Calculated properties

Within HSE06 hybrid DFT, ordered SnS1.75Te0.25 (P3m1) (same cell size and shape as W4S7Te) (remark: doubtful: the cells may differ in a second way, such as a distortion that only some of them made, so their differences needn't come from the stated change) is found to have a theoretical electronic band gap of 0.00 eV.

Zr2Pd2InP (I-42d) was studied in mBEEF, where its theoretical electronic band gap equals 0.64 eV.

Within HSE03, Ge2H6O2Se (Cmcm) is found to have a theoretical electronic band gap of 3.59 eV.

Within HSE06 hybrid DFT, ordered Zr2.5Ti0.5GaC (Amm2) is found to have a theoretical electronic band gap of 0.00 eV.

ordered LaScHf0.5Zr0.5Pt2 (C222) ([100]–[001] shear strain: +6.75%) was studied in HSE06 hybrid DFT, where its theoretical electronic band gap equals 0.00 eV.

Ba6CdBiSb (P-6) was studied in HSE06 hybrid DFT, where its theoretical electronic band gap equals 0.00 eV.

Ti3Ge (Pm-3n) was studied in SG4, where its theoretical electronic band gap equals 0.00 eV.

Fe5Al3 (Cmmm) (-0.75% uniaxial strain along [001]) was studied in HSE06 hybrid DFT, where its theoretical electronic band gap equals 0.00 eV.

MgZrGa6 (C2/m) (C2/m order) was studied in HSE06 hybrid DFT, where its theoretical electronic band gap equals 0.00 eV.

YC (Cmcm) was studied in HISS+SOC, where its theoretical electronic band gap equals 0.00 eV.

Within GLLB-SC, Ge4SeTe3 (Pmc21) (+3% biaxial strain in the (001) plane, other dimensions held) is found to have a theoretical electronic band gap of 0.92 eV.

C5H9Br4Hg2NO2 (P1) (same cell size and shape as C5H9Cl4Hg2NO2) was studied in Hartree-Fock, where its theoretical electronic band gap equals 11.02 eV.